compound	case	theory	remark	Bader charge of the reacting Mg at the TS [e]	Bader charge of the reacting O at the TS [e]	Bader charge of the reacting C at the TS [e]	Bader charge of the reacting F at the TS [e]
bare MgO(100)	ligand transfer O* + COF2 → O-COF* + F*, which hands F to a top Mg atom (originally bonded to 5 O), 1.41 nm² cell	r2SCAN+rVV10	the saddle may be that of another motion	1.76	-1.44	2.40	-0.92